Simulation summary

one adsorbed Zn atom on an Ir(111) substrate by r2SCAN+rVV10 -> shortest interatomic distance to Ir at the top of the lowest hopping barrier 2.45 Å, adatom height at the transition state of the easiest hop, relative to the clean surface's outermost atom 2.01 Å, net atomic charge from Bader analysis at the saddle of the easiest hop 0.45 e, absolute value of the Hirshfeld-projected spin moment on the adatom, easiest-hop TS 0.00 μB